Simulation summary

Crystal & Space group & Case & Method & Remark & Result & measured \\
\hline
HfCoAl & P31m & neutral Hf_Al center, 27-atom cell & HSE03 & - & density of states within about 0.4 eV of the Fermi energy 0.519 states/eV per atom & - \\
Cu2ZnSnSe4 & I-42m & - & optPBE-vdW & - & theoretical max. energy gap near E_F 0.624 eV; theoretical energy gap between occupied and unoccupied states 0.000 eV & Cu2ZnSnSe4 (I-4): band gap 1.0 eV (direct) \\
MnFe5Co2(0 1 0) slab & Cmm2 & 3.9 Å film & HSE06 hybrid DFT & - & theoretical bandgap 0.00 eV & - \\
V5P3N & P6_3/mcm & - & PBEsol+DMFT & - & largest lasting magnetic moment of any d shell in the paramagnetic regime 0.282 μB; highest instantaneous on-site magnetic moment of the d electrons 1.833 μB & - \\
Cs2TcF6 & P-3m1 & (11-20) surface, 12.4 Å film & HSE06 hybrid DFT & doubtful: the average over energy may be far from the value at the Fermi level itself, and can even change the other way & density of states within about 0.2 eV of the Fermi energy 0.605 states/eV per atom & - \\
Co3PtPd2 & - & (100)-oriented film, about 11 Å thick (on the ordered crystal's own axes), with Cu for the outermost Pd & r2SCAN meta-GGA & - & net magnetization 1.12 μB per atom & - \\
Ti4Cr2C3N3 & P3m1 & neutral Cr_Ti center (site 4 of 4), 48-atom cell & r2SCAN+rVV10 & - & density of states within about 0.4 eV of the Fermi energy 0.273 states/eV per atom; degree of spin polarisation around E_F 7.44 %; net spin magnetic moment per cell 21.68 μB; largest single-site spin moment (m_max) 2.447 μB & - \\
ScSeS & P21 & (100) surface, 7.4 Å film & DFT (PBEsol) & doubtful: differences from other cells or methods may come from unequal k-meshes, smearings or other settings & surface energy σ 0.62 J/m² & - \\